{"compound": "Ir3Rh5", "space_group": "Pmm2", "system": "neutral iridium monovacancy (V(Ir)) (site 1 of 2), calculated in a cell of 32 atoms", "method": "HSE", "average DOS within approximately ±0.4 eV of the Fermi level [states/eV per atom]": 0.868}